Calculated properties

Crystal	Symmetry	Case	Functional	Remark	Result
Rb2ZnGeSe4	I-42m	-	BEEF-vdW	-	calculated largest energy gap near the Fermi level 1.910 eV; calculated highest occupied to lowest unoccupied eigenvalue gap 1.910 eV
HfTa4Sb4	I4/m	-	PET-MAD-S 1.6 (machine-learned potential)	-	ΔH$_f$ -0.2 eV per atom
CuCo$_2$Ti	P4/mmm	-	PBEsol+DMFT	-	maximum PM-phase persistent d-shell moment 0.345 μ_B; max. d-shell μ$_{inst}$ 1.621 μ_B
Pd$_3$RhGe$_4$	Pm	neutral interstitial Pd, 32 atoms/cell	OFR2	-	average DOS within approximately ±0.4 eV of the Fermi level 0.278 states/eV per atom
InRu$_3$Sc$_2$	Cmmm	-	vdW-DF-cx	-	average DOS within approximately ±0.4 eV of the Fermi level 0.959 states/eV per atom
BiMgO$_3$	R-3	-	GGA-PBEsol	-	bulk modulus B$_0$ 124 GPa
AuRhNb	I4mm	-	r2SCAN+SOC	-	average DOS within approximately ±0.2 eV of the Fermi level 0.591 states/eV per atom; mean magnitude of the group velocity on the Fermi surface 3.706 10⁵ m/s
Sn$_2$TiS$_2$Se$_4$	P-3m1	substitutional Sc on the Ti site, 1 of 4 replaced	LDA	doubtful	total spin magnetic moment of the cell 0.008 μ_B; maximum atom-resolved spin moment 0.001 μ_B
Tm2Ni2Al	Immm	(100) surface, 4.1 Å film	GGA-PBEsol	-	net spin moment 0.5 μB/atom
CaRbH$_6$N$_3$	C2/c	neutral N vacancy (4-fold site), relative to the pure elements, supercell of 44 atoms	PET-OMat-S (machine-learned potential)	doubtful: it relaxed to a cell whose proportions differ from the given one's by over 8%	ΔE$_f$ 1.6 eV
In$_4$Rh$_2$Ir(10-11)	R-3m	7.7 Å thick layer	SCAN+rVV10	-	average DOS within approximately ±0.2 eV of the Fermi level 0.593 states/eV per atom
Ir4Co	R-3m	-	r²SCAN	-	net spin moment 0.4 μB/atom
AlW$_5$Ta$_6$(001)	Immm	20.5 Å thick layer	LDA	doubtful: it includes the strain energy of another functional's geometry	surface energy γ 3.5 J m-2
LiCl	F-43m	substitutional Pb on the Li site, 1 of 27 replaced	r²SCAN	-	a-axis length 5.532 Å; mean distance between the dopant and its 4 nearest neighbours 2.910 Å; atomic volume change ΔΩ/Ω$_0$ 3.614 %
CuHfGeSi	P4/nmm	-	GGA-PBEsol	-	average DOS within approximately ±0.4 eV of the Fermi level 0.355 states/eV per atom
CuSr$_2$	-	(110) surface slab, ≈8 Å thick, Cu → Pd substitution at the outermost Cu sites	r²SCAN	-	calculated energy band gap 0.0 eV